First-principles data

Ag3AuGeSb3 in P4/mmm was studied in vdW-DF-C09 (remark: doubtful: it includes the strain energy of another functional's geometry), where its alloy formation enthalpy from the Pm-3m parent compounds Au4GeSb3 and Ag4GeSb3 equals 0.997 meV/atom.